{"compound": "Mo(110)/monoclinic HfO₂(010)/Mo(110) heterostructure with 5.6 added O atoms per nm² and Mg replacing one Hf atom", "system": "7-fold O-coordinated site in m-HfO₂, 10.6 Å from the electrode's outermost plane at interface 2, 9.4×10¹³ cm⁻²", "method": "hybrid DFT (HSE06)", "remark": "one site in one model", "equilibrium defect charge state at the electrode's Fermi level [e]": -2, "Bader electrons gained by the electrode from the defect": -0.83, "Mg–O bond length, the shortest bond of the Mg atom [Å]": 2.010, "QTAIM atomic charge of Mg [e]": 1.77}